With r2SCAN+U+rVV10, we obtain for CuCoO<sub>3</sub> in P-1 a formation energy of -0.82 eV/atom.